V_O near the m-ZrO₂(001)/a-SiO₂ interface, site with 1 Si and 1 Zr neighbors in amorphous SiO₂, 0.6 Å away from interface 1 | TASK (remark: one site in one model; one charge is only metastable; the same calculation in HSE06 missed its lab check) | thermodynamic transition level ε(-1/-2) referenced to the valence band maximum of monoclinic ZrO₂ 5.37 eV